First-principles data

r2SCAN+rVV10 run on triclinic RbNaNp₂Br₈ (space group P1̄) finished: site-projected magnetic moment of Np = 3.74 μB
DFT (r2SCAN) run on monoclinic RbBa₂ReO₆ (space group P2₁/c) finished: electron effective mass = 1.40 m0